Computed values

When ordered Ga$_{0.5}$Al$_{0.5}$As$_{0.5}$Sb$_{0.5}$ (Pmm2) (+1% uniaxial strain along [100]) is calculated with MACE-MPA-0 (machine-learned potential), the volume is 26.7 Å^3/atom. When ordered Zn$_2$Ge$_{0.5}$Si$_{0.5}$O$_4$ (I$\bar{4}$) (+0.75% uniaxial strain along [001]) is calculated with rigid-ion Morse (force field), the volume is 11.7 Å^3/atom.